First-principles data

Formula  Space group  Theory  Conduction-band effective mass [m₀]
Rb3NbSe4  #217  r²SCAN+rVV10  1.10
AgCuAsO4  #82  DFT (r2SCAN)  7.40
Sr2CuTeO6  #87  DFT (r2SCAN)  7.60
C16H20N2O8  #2  r²SCAN+rVV10  3.30
NaH2PO4  #14  DFT (r2SCAN)  0.52
CrRuF6  #148  r²SCAN+U  28.00
Na3Ni5O10  #2  r²SCAN+U  2.50
LaTiO3  #167  r²SCAN+U  1.60